First-principles data

Q: What does r2SCAN meta-GGA give for PtCd4 (Im-3m, no. 229)?
A: The lightness (L*) is 86, the a* (CIELAB colour) is 1, the b* value is 5 and the C* (CIELAB color) is 6.

Task: estimate the r2SCAN meta-GGA result for InSbF6 (C2/m, no. 12).
Answer: In–F nearest-neighbor distance 2.08 Å and Sb–F nearest-neighbor distance 2.19 Å